- clean (111) surface of copper, Ge atom (in F3Ge; bonded to 3 F, and to Cu of the surface) of reacted GeF4 (split into F3Ge (on Cu) and F (on Cu)), adsorption density 1.14 nm⁻²: r²SCAN+rVV10 (remark: other products may be lower) smallest bond length d(Ge–F) 1.72 Å, distance from Ge to its farthest bonded F neighbor 1.81 Å, d(Ge–Cu_surf) 2.31 Å, height relative to the topmost heavy atom of the surface before adsorption 2.2 Å
- first transition state in the aqueous oxidation of the Si-Si bond of Si(SiH3)(OH)2-SiH3 (a cluster model of silicon) by H2O2 with H3O⁺, 3 further explicit waters, etchant at 1 mol/L, its parts already together, multistep oxidation; at this point: Si-O forms and H transfer: ωB97M-V/SMD//B3LYP-D4 WBI of the Si–Si bond to the leaving group 0.94, q_IAO(central Si) 1.00 e, IAO charge on the leaving Si 0.37 e, Wiberg bond order of the Si–O bond being formed 0.40